{"compound": "rhombohedral Ti4Nb5Cu", "space_group": "R-3m, rhombohedral", "method": "r²SCAN", "largest atomic magnetic moment [μ_B]": 0.43, "saturation magnetisation μ_0M_s [T]": 0.00, "magnitude of the spin polarization at the Fermi level [%]": 0.0}
{"compound": "C14 MgCo2", "space_group": "P63/mmc, hexagonal", "method": "r²SCAN", "computed band gap [eV]": 0.00}
{"compound": "hexagonal ScCoSi", "space_group": "P-62m, hexagonal", "method": "r²SCAN", "density ρ [g/cm³]": 5.09, "decomposition energy (negative if stable) [meV atom⁻¹]": 169, "cohesive energy [eV atom⁻¹]": 5.09, "Fermi-level density of states [per eV per atom]": 0.49}
{"compound": "cubic V3Co2Si", "space_group": "Fd-3m, cubic", "method": "r²SCAN", "density ρ [g/cm³]": 6.79, "decomposition energy (negative if stable) [meV atom⁻¹]": 80, "cohesive energy [eV atom⁻¹]": 4.99, "Fermi-level density of states [per eV per atom]": 0.81}
{"compound": "FeCl3", "space_group": "Fddd", "system": "transition: Curie", "experiment": "FeCl3 (R-3): Curie-Weiss temperature -11.5 K", "method": "r2SCAN+U+rVV10 fit to orders", "θ_CW (fit to energies of magnetic configurations) [K]": 28}
{"compound": "monoclinic Hf2GeO6", "space_group": "C2/c, monoclinic", "method": "GW (G₀W₀@r2SCAN)", "computed band gap [eV]": 6.40}
{"compound": "monoclinic K2AgFeI6", "space_group": "P21/c, monoclinic", "system": "transition: Néel", "method": "r2SCAN+rVV10 fit to orders", "θ_CW (fit to energies of magnetic configurations) [K]": -276, "spin-wave bandwidth (total-energy mapping method) [meV]": 22, "magnon speed from a fit to the energies of magnetic configurations [km s⁻¹]": 18.3}
{"compound": "tetragonal Li2MgTiO4", "space_group": "I-4m2, tetragonal", "method": "r²SCAN", "density ρ [g/cm³]": 3.51, "decomposition energy (negative if stable) [meV atom⁻¹]": 28, "cohesive energy [eV atom⁻¹]": 5.48}
{"compound": "rhombohedral KMnNO4", "space_group": "R-3, rhombohedral", "method": "r2SCAN+U", "computed lowest direct bandgap [eV]": 4.11}
{"compound": "AlReCl8", "space_group": "Cmcm", "method": "r2SCAN+rVV10", "remark": "the magnetic order is undecided", "largest atomic magnetic moment [μ_B]": 1.08, "saturation magnetisation μ_0M_s [T]": 0.09, "ferromagnetic stabilization energy relative to the lowest competing magnetic order [meV per magnetic atom]": 0.0}
{"compound": "rhombohedral Tm2Ni8Be9", "space_group": "R-3m, rhombohedral", "method": "PBE", "density ρ [g/cm³]": 7.15, "decomposition energy (negative if stable) [meV atom⁻¹]": 94, "Fermi-level density of states [per eV per atom]": 0.69}
{"compound": "monoclinic LuBi(BO3)2", "space_group": "C2/m, monoclinic", "method": "r²SCAN", "net magnetic moment μ [μB per atom]": 0.00}